crystal & space group & functional & calculated least direct gap [eV] \\
\hline
CuIrO4 & I41md & HSE06 & 1.23 \\